{"compound": "CdSnSeTe", "system": "sheet, -1% biaxial strain in its plane", "method": "DFT-r2SCAN", "remark": "doubtful", "electron affinity [eV]": 4.44}
{"compound": "CrOCl", "system": "two-dimensional (2D) nanosheet, εyy = +1%, other strain components zero, y in-plane and ⊥ shortest lattice vector", "method": "DFT-PBEsol", "electron affinity [eV]": 4.96}
{"compound": "WMoS3Te", "system": "two-dimensional (2D) nanosheet, in-plane εxx = εyy = +0.8%", "method": "HSE06@PBE", "remark": "doubtful", "electron affinity [eV]": 4.29}
{"compound": "Hf3TiS8", "system": "two-dimensional (2D) nanosheet, in-plane εxx = εyy = +3%", "method": "HISS", "electron affinity [eV]": 5.28}